Calculated properties

Sc$_2$AlN$_3$ in Immm, no. 71 | SevenNet-l3i5+D3(BJ) (machine-learned potential) | incompressibility: 206 GPa
TiVTe$_4$, two-dimensional (2D) nanosheet | PBEsol | work function Φ: 4.77 eV